crystal & space group & system & method & remark & result \\
\hline
CdCN2 & R-3m & Fe substituting for Cd, 1 in 13 & M08-SO & doubtful & calculated largest energy gap near the Fermi level 5.900 eV \\
TaNb2W2Mo & Cmmm & (100) surface, 9.6 Å film & DFT-HSE06 & - & density of states N(E) averaged over approximately EF ± 0.2 eV 0.924 states/eV per atom \\
hexagonal BaAu3Ga2 & P6/mmm, no. 191 & neutral point defect Ga_Ba, 36-atom simulation cell, with respect to the elemental phases & DFT-r2SCAN & - & formation energy E_f 2.53 eV \\
filled skutterudite ThRu4P12 & - & neutral point defect V_Ru, 34-site supercell & DFT-r2SCAN & - & calculated energy of the lowest unoccupied state relative to the highest occupied state 0.000 eV \\
Nb7Pt & R-3m & neutral Nb vacancy (site 3 of 3), 32-atom cell & HSE03 & - & density of states N(E) averaged over approximately EF ± 0.4 eV 0.765 states/eV per atom \\
NbCo3 & Fmmm & - & DFT-r2SCAN & - & cell volume per atom 12.1 A^3/atom \\
TiTaNbRu3 & P4mm & neutral Ta-on-Ru antisite (next to 4 Nb, 5 Ru and 4 Ta), 24-atom cell, from the pure elements & DFT-r2SCAN & - & formation energy E_f 0.48 eV \\
orthorhombic BaNd2CoO5 (100) surface & Immm, no. 71 & film 3.7 angstroms in thickness & DFT-HSE06 & - & largest atomic spin magnetic moment 2.832 μ_B \\
hexagonal Zr5Sn3C & P6_3/mcm, no. 193 & - & DFT (LDA) & - & density of states N(E) averaged over approximately EF ± 0.4 eV 0.570 states/eV per atom \\
Cu2HgGeS2Te2 & Fmm2 & - & DFT (LDA) & - & density of states N(E) averaged over approximately EF ± 0.2 eV 0.086 states/eV per atom \\
Cu2Si & P-62m & (10-10) surface, 4.0 Å film & DFT-PBEsol & - & surface formation energy 1.37 J/m² \\
orthorhombic Fe4Co5Al3 & Imm2, no. 44 & - & DFT-r2SCAN & - & density of states N(E) averaged over approximately EF ± 0.4 eV 0.514 states/eV per atom; spin polarization P close to the Fermi level -30.54 %; maximum zone-centre vibrational frequency of the computational cell 377.8 cm-1; largest atomic spin magnetic moment 2.922 μ_B; energy relative to the composition-weighted average of Fe3Al and Co3Al in their Fm-3m forms -135.5 meV atom⁻¹ \\
tetragonal CdAs2 & I4_122, no. 98 & point defect Mn_Cd, site fraction 1/16 & DFT (LDA) & - & calculated energy of the lowest unoccupied state relative to the highest occupied state 0.146 eV \\
rhombohedral Ag6InAl & R-3, no. 148 & - & r2SCAN+SOC & - & density of states N(E) averaged over approximately EF ± 0.4 eV 0.264 states/eV per atom \\
VPd3Cu2 & - & (101)-oriented film, ~13 Å thick ({301} of the parent tetragonal lattice) & DFT-HSE06 & - & density of states N(E) averaged over approximately EF ± 0.2 eV 0.470 states/eV per atom \\
6H-SiC & P6_3mc, no. 186 & point defect Cu_Si (site 1 of 3), site fraction 1/24 & GAM & - & energy of substitution 5.34 eV \\